DFT results

* (0001)-oriented α-Al₂O₃ with a hydroxylated surface, 15.3 bridge-bonded OH per nm², reaction O-H* + O-WCl4* → (O)2WCl3* + HCl (later ligand exchange; following O-H* + WCl5 → O-WCl4* + HCl; the grafted W is bonded to one O of the surface), 1.37 nm² slab cell: rev-vdW-DF2//r2SCAN+rVV10 (remark: not checked against measurements) reaction energy ΔE_r to the isolated products 0.49 eV, overall reaction energy to separated products, best site found 0.32 eV, reaction energy to the adsorbed products, before desorption 0.07 eV, energy needed to release the adsorbed product into the gas phase 0.42 eV